Calculated properties

the reaction HCOOH* → HCOO* + H* on Mo(110) precovered with 2.7 CH2CHCH2 per nm², 1.12 nm² cell
functional: harmonic transition-state theory on r2SCAN+rVV10//rev-vdW-DF2
remark: the same calculation in rev-vdW-DF2 missed its lab check on clean surfaces' barriers; the barrier may be too high, as the path starts above the reactants' lowest state
log10 kf(200 °C) in s⁻¹: 8.7
log10 kf(300 °C) in s⁻¹: 9.7
log10 kf(400 °C) in s⁻¹: 10.3
300 °C reverse rate constant per site at unit coverages, log10(k/s⁻¹): -5.6

gas-phase dissociative ionization e⁻ + CF3OCF=CF2 → CF3O⁺ (much stretched) + C2F3 + 2 e⁻, parent molecule: perfluoro(methyl vinyl ether)
functional: B2GP-PLYP-D3(BJ)//ωB97X-D3(BJ)
remark: this method's mean absolute error is over its lab check's limit; DFT may falsely share the charge between the ion's pieces
0 K thermochemical limit for the reaction: 17.50 eV

clean Ru(0001), reaction HfCp(NMe2)3 → C11H22HfN3* + H* (by C-H scission; HfCp(NMe2)3 = (cyclopentadienyl)tris(dimethylamido)hafnium) at a full inhibitor layer of aniline (bound by aniline → C6H6N* + ½ H2; 1.9 per nm²), supercell area of 1.57 nm²
functional: r2SCAN+rVV10
Bader atomic charge of the Ru atom taking part in the reaction, at the transition state: 0.06 e
Bader atomic charge of the C atom taking part in the reaction, at the transition state: -0.27 e
Bader atomic charge of the H atom taking part in the reaction, at the transition state: -0.02 e

SiCl2OCH(CH3)2_ad → SiClOCH(CH3)2_ad + Cl_ad on TiSi2(021) (C49 phase, Si termination, axes b > c > a)
functional: optB88-vdW//rev-vdW-DF2
remark: not checked against measurements
reaction energy for separately adsorbed reactants and products: -0.32 eV

WC [P-6m2, hexagonal], freestanding 0.43-nm-diameter nanowire oriented along the [2-1-10] direction, 4 atoms per unit cell, composition W2C2, T = 300 K, transport along the wire axis
functional: PBEsol + non-self-consistent spin-orbit coupling on rescaled r2SCAN geometries
remark: not checked against measurements; partly reconstructed from the ideal cut
ballistic Landauer conductance: 2.98 G₀
ballistic conductance per unit cross-sectional area: 1.63 ×10¹⁵ S/m²
area-normalized ballistic conductance relative to bulk: 5.45
bulk-normalized conductivity (CRTA, same τ as bulk): 7.00

aqueous [TaO(OH)5]²⁻, octahedral, singlet
functional: B3LYP-D4/C-PCM with no outer waters
harmonic wavenumber of the highest-frequency mode: 3825 cm^-1

wurtzite AlN with Mg on 25% of the cation sites and V on 12.5% of the cation sites, stress-free, one quasi-random Al30Mg12V6N48 cell
functional: r2SCAN+rVV10
remark: the gap is narrow, which makes responses unsure
mean Born effective charge of N, ⊥ c: -2.55 e
mean Born dynamical charge of N along [0001] or [001] (c axis): -2.75 e

gas-phase dissociative ionization e⁻ + VO(OMe)3 → VO(OMe)2 + OCH3⁺ (rearranged) + 2 e⁻
functional: r2SCAN-D4//ωB97X-D3(BJ)
remark: not checked against measurements
0 K thermochemical limit for the reaction: 11.25 eV

SnRhY [P-62m, hexagonal], DFT-r2SCAN optimised crystal structure
functional: DFT-PBEsol
specific Sharvin conductance, (0001) plane: 0.517 ×10¹⁵ S/m²
specific Sharvin conductance, (10-10) plane: 0.301 ×10¹⁵ S/m²
specific Sharvin conductance, (11-20) plane: 0.307 ×10¹⁵ S/m²
specific Sharvin conductance, (10-11) plane: 0.473 ×10¹⁵ S/m²

the reaction CHOH* → COH* + H* on Si-terminated tetragonal MoSi2(112)
functional: rev-vdW-DF2
transition-state C–H bond length for the bond being broken: 1.62 Å
magnitude of the TS imaginary frequency with the slab atoms held fixed: 779 cm^-1
net adsorbate charge at the transition state from Bader analysis: -1.49 e
ZPE correction to Ea,fwd: -0.15 eV

one Ni atom on a freestanding ML h-BN membrane with a tetra-vacancy (N site and its three nearest-neighbour sites empty), adatom at its adsorption site, supercell with 68 sheet atoms
functional: HSE06+rVV10 on r2SCAN+rVV10 geometries
ε_HOMO relative to E_vac on the atom's side: -6.52 eV
lowest unoccupied eigenvalue aligned to the electrostatic vacuum potential on the atom's side: -5.00 eV

the reaction MoO(NH)Cl* → MoO(NH)* + Cl* on Mo/N-terminated β-Mo2N(001)
functional: r2SCAN+rVV10//rev-vdW-DF2
remark: this method puts whole depositions too far uphill
reaction energy for separately adsorbed reactants and products: -0.50 eV

(0001)-oriented α-quartz (SiO2) with 9.7 × 10¹⁴ geminal surface hydroxyls per cm², etch step (*O)SiF3 + HCl(g) + H2O(g) → *OH + H2O(g) + SiClF3(g) (HCl breaking the last Si-O back bond, with H2O as the proton's relay; once the site has reacted with 1 HF), in-plane cell area of 1.44 nm²
functional: HSE06-D3(BJ)//r2SCAN+rVV10
remark: not checked against measurements; a proton is already shared or passed in the adsorbed state
E_coads (both molecules before reaction, negative when bound): -0.99 eV

melt-quenched amorphous InGaZnO4 (quench rate 270 K/ps), In atom (bonded to 4 O; to 5 O without the defect; 3.24 Å from the defect) at an O vacancy holding two H (charge 0; as two H on metals; the missing O was bonded to 2 In and 2 Zn; nearest metals Zn at 1.8 Å, Zn at 2.0 Å, In at 2.2 Å, Ga at 3.4 Å and Ga at 3.5 Å)
functional: LAK on r2SCAN geometries
remark: such values missed their lab check, which had only other elements; a learned potential made the glass; includes a lasting rearrangement of the glass; the sign means little, as η is near 1
¹¹⁵In nuclear quadrupole coupling constant (C_Q): -300 MHz

SiGe [F-43m, cubic], primary knock-on silicon atom, T = 0 K, N = 144 atoms, CN = 4 (Ge), PKA direction [0.27 -0.77 1], 48° off the PKA→Ge bond vector, impact parameter b = 1.0 Å to Si 3.8 Å ahead
functional: r2SCAN molecular dynamics
maximum displacement of the primary knock-on atom after a recoil of 6.91 eV: 2.40 Å
maximum displacement of the primary knock-on atom after a recoil of 8.29 eV: 2.79 Å
maximum displacement of the primary knock-on atom after a recoil of 9.95 eV: 3.29 Å
maximum displacement of the primary knock-on atom after a recoil of 10.9 eV: 3.80 Å
maximum displacement of the primary knock-on atom after a recoil of 11.9 eV: 5.00 Å

H-terminated Si(110) (one H per top-layer Si atom), reaction Si-H* + GeH4 → Si-GeH3* + H2, supercell area of 1.25 nm²
functional: r2SCAN+rVV10
H-H separation at the saddle point (bond formed in the reaction): 0.87 Å
Ge–Si separation at the saddle point for the bond that forms: 3.18 Å
dTS(Si–H) of the bond cleaved in the reaction: 1.94 Å
dTS(Ge–H) of the bond cleaved in the reaction: 1.91 Å
minimum possible magnitude of the transition state's imaginary frequency: 646 cm^-1
zero-point energy of the transition state less that of the separated reactants: -0.07 eV